First-principles data

With PET-OMAD-S+D3(BJ) (machine-learned potential), we obtain for Sc3In3ZrSe8 (R-3m) (remark: without LO-TO splitting) a highest-frequency Γ mode without LO–TO splitting of 290 cm^-1.

With r²SCAN, we obtain for Pd2B (Pnnm) (+2% uniaxial deformation along [001], cell otherwise fixed) (remark: without LO-TO splitting) a highest-frequency Γ mode without LO–TO splitting of 549 cm^-1.